Within r2SCAN, tetragonal Ca$_{5}$Mg$_{2}$Zn$_{2}$Ga (P4/mbm) is found to have an absorptive part of the interband relative permittivity at 3 eV of 5.2 and an absorptive part of the interband relative permittivity at 5 eV of 3.1.
Na2PtTeO6 (P-31c) was studied in r2SCAN, where its conduction-band density-of-states effective mass equals 3.1 mₑ, its effective DOS N$_{c}$ (T = 300 K) equals 1.3e+20 per cm³, its energy separation between the two lowest conduction bands equals 0.11 eV, its hole eff. mass equals 13 mₑ, its effective hole mass for density of states calculations equals 21 mₑ and its valence-band effective DOS at room temperature equals 2.5e+21 per cm³.
Within r2SCAN, orthorhombic SrPd$_{3}$Si$_{2}$ (Imma) is found to have an elastic tensor component C$_{11}$ of 234 GPa, an elastic tensor component C$_{12}$ of 89.6 GPa, an elastic tensor component C$_{13}$ of 101 GPa, an elastic tensor component C$_{22}$ of 163 GPa, an elastic tensor component C$_{23}$ of 81.2 GPa and an elastic tensor component C$_{33}$ of 180 GPa.
Within r2SCAN, hexagonal Sc$_{3}$Pd$_{2}$PtIn$_{3}$ (P$\bar{6}$2m) is found to have a reflectance (λ = 450 nm) of 46 %, a reflectance (λ = 550 nm) of 55 %, a reflectance (λ = 633 nm) of 61 % and a reflectance (λ = 650 nm) of 60 %.
Mn2C (P-31m) was studied in r2SCAN, where its absorptive part of the interband relative permittivity at 0.5 eV equals 66, its absorptive part of the interband relative permittivity at 0.75 eV equals 35, its absorptive part of the interband relative permittivity at 1 eV equals 27, its absorptive part of the interband relative permittivity at 1.25 eV equals 23, its absorptive part of the interband relative permittivity at 1.5 eV equals 22 and its absorptive part of the interband relative permittivity at 2 eV equals 18.
tetragonal Ba$_{2}$CaPd$_{3}$Bi$_{4}$ (P$\bar{4}$m2) was studied in r2SCAN+rVV10, where its unscreened plasma frequency equals 2.77 eV, its rms electron group velocity at E$_{F}$ equals 4.31 ×10⁵ m/s, its product of resistivity and mean free path equals 29.3 ×10⁻¹⁶ Ω m², its lowest plasma frequency ω$_{p}$ equals 1.52 eV, its max. plasma freq. equals 3.21 eV and its product of resistivity and electron mean free path along the most favourable axis equals 22.2 ×10⁻¹⁶ Ω m².
Within r2SCAN, trigonal LiCoSe$_{2}$ (P$\bar{3}$m1) is found to have a number of 3d electrons per cobalt atom in filled states of 7.7, a Co 3d-band center vs. VBM (occupied states) of -1.76 eV, a number of 4p electrons per selenium atom in filled states of 4.7 and a Se 4p-band center vs. VBM (occupied states) of -3.43 eV.
Within r2SCAN+rVV10, hexagonal NdTmH$_{2}$Br$_{4}$ (P$\bar{6}$m2) is found to have an average electron effective mass of 2.70 mₑ.
Within r2SCAN+rVV10, monoclinic PuO$_{2}$(O$_{2}$)·4H$_{2}$O (C2/c) is found to have a formation energy from the elements of -1.4 eV per atom.
La5AsSe4 (I4/mmm) was studied in r2SCAN+rVV10, where its unscreened plasma frequency equals 4.46 eV, its rms electron group velocity at E$_{F}$ equals 6.55 ×10⁵ m/s, its product of resistivity and mean free path equals 17.0 ×10⁻¹⁶ Ω m², its lowest plasma frequency ω$_{p}$ equals 4.09 eV, its max. plasma freq. equals 4.63 eV and its product of resistivity and electron mean free path along the most favourable axis equals 15.5 ×10⁻¹⁶ Ω m².
cubic K$_{2}$UPuO$_{6}$ (Fm$\bar{3}$m) was studied in r2SCAN, where its magnetic moment at the U site equals 0.06 Bohr magnetons and its magnetic moment at the Pu site equals 3.52 Bohr magnetons.
Within r2SCAN, orthorhombic Cu$_{5}$Zn$_{3}$ (Cmmm) is found to have a B$_{0}$ of 140 GPa.